Computed values

## low-density a-InGaZnO₄ model with ρ = 4.75 g·cm⁻³, In atom (bonded to 5 O; 2.84 Å from the defect) at an O vacancy (charge +2; the missing O was bonded to 3 In and 1 Ga; nearest metals In at 2.0 Å, Ga at 2.2 Å, In at 2.4 Å, In at 2.8 Å and Zn at 3.5 Å)
LAK on r²SCAN geometries results
remark: such values missed their lab check, which had only other elements; a learned potential made the glass
¹¹⁵In C_Q: -116 MHz